YMg14Mn [No. 187] was studied in r²SCAN+SOC, where its m_orb(Mn) for M ∥ c equals 0.014 Bohr magnetons, its μ_orb of Y (spins ∥ a) equals -0.005 Bohr magnetons and its μ_orb of Mn (spins ∥ a) equals 0.013 Bohr magnetons.
CrNiP2 [No. 26] was studied in r²SCAN+SOC, where its μ_orb of Cr (spins ∥ a) equals 0.003 Bohr magnetons and its m_orb(Cr) for M ∥ c equals -0.008 Bohr magnetons.